Calculated properties

Compound & Space group & Case & Method & Remark & Result \\
\hline
HfGeSi4N8 & #82 & +1% strain applied along the [001] axis & GFN1-xTB (tight binding) & - & strain energy per atom 0.379 meV atom⁻¹; uniaxial stress (tension positive) 1.092 GPa \\
otavite (CdCO3) & R-3c & -2.4% biaxial strain in the (10-10) plane & DFT-PBE & - & strain energy per atom 5.886 meV atom⁻¹; average in-plane stress (tensile positive) -3.052 GPa \\
In3PAsSb & #8 & biaxial ε∥ = -3.6%, (001) plane & DFT-PBEsol & - & strain energy per atom 21.17 meV atom⁻¹; average in-plane stress (tensile positive) -3.232 GPa \\
Ga3AsSb2 & I-4m2 & -1.5% biaxial strain in the (001) plane & DFT (LDA) & doubtful & strain energy per atom 3.789 meV atom⁻¹ \\
ordered ZnSe0.5Te0.5 & #160 & -1% strain applied along the [0001] axis & Stillinger-Weber (force field) & - & strain energy per atom 0.748 meV atom⁻¹; uniaxial stress (tension positive) -0.946 GPa \\
LiFe2ZnAs2 & Pmma & +2% biaxial strain in the (001) plane, other dimensions held & DFT-PBEsol & doubtful & strain energy per atom 7.453 meV atom⁻¹ \\
ordered Sn0.25Ge0.75 & #115 & uniaxially strained by +2% along [110], zero transverse strain & GFN1-xTB (tight binding) & - & strain energy per atom 3.227 meV atom⁻¹; uniaxial stress (tension positive) 1.923 GPa \\
Si2CGe & #122 & biaxial ε∥ = +2%, (001) plane & DFT-r2SCAN & doubtful & strain energy per atom 9.099 meV atom⁻¹ \\